Within ωB97X-D3(BJ), the gas-phase conversion of In(CH3)I2 to InI3 via protonolysis by HI with release of CH4 is found to have a newly formed In–I bond distance in product 1 of 2.60 Å, a Mayer bond order between the newly bonded In and I atoms in the first product of 1.11, a Hirshfeld charge of In in the first product of 0.42 e, a length of the newly formed H–C bond in the second product of 1.10 Å and a second-product Mayer bond order for the newly created H–C bond of 1.00.